Simulation summary

According to DFT-r2SCAN, CsV3O6(SeO3)2 (space group P6_3, No. 173) (temp. 600 K) has a κ_L along a of 1.5 W/(m·K), a κ_L along b of 1.5 W/(m·K) and a κ_lat (c axis) of 0.78 W/(m·K).
According to DFT-r2SCAN, CaCuTi(PO4)3 (space group R3c, No. 161) (remark: has imaginary modes; without LO-TO splitting) has a highest phonon wavenumber at q = 0 (without LO–TO splitting) of 1187 1/cm.